{"compound": "MgPdTe", "space_group": "F4̄3m, no. 216", "system": "temperature: 300", "method": "Boltzmann equation in PBEsol", "average phonon linewidth-to-frequency ratio at 300 K from the Boltzmann transport equation with PBEsol [%]": 1.75, "κC/(κP + κC) at T = 300 K (PBEsol phonon BTE) [%]": 1.47}
{"compound": "CdWN2", "space_group": "P63/mmc", "system": "temperature: 300, grain: 50", "method": "Boltzmann equation in PBEsol", "average phonon linewidth-to-frequency ratio at 300 K from the Boltzmann transport equation with PBEsol [%]": 0.53, "κC/(κP + κC) at T = 300 K (PBEsol phonon BTE) [%]": 0.24}
{"compound": "Gd₂Cl₃", "space_group": "C2/m, no. 12", "system": "temperature: 300", "method": "Boltzmann equation in PBEsol", "average phonon linewidth-to-frequency ratio at 300 K from the Boltzmann transport equation with PBEsol [%]": 1.43, "κC/(κP + κC) at T = 300 K (PBEsol phonon BTE) [%]": 2.64}